PBEsol gives a Sn dopant on an In site (next to 2 In and 10 Sr) in Sr7In3O2 [P2/m] (1 in 6) a substitution energy of -0.6 eV.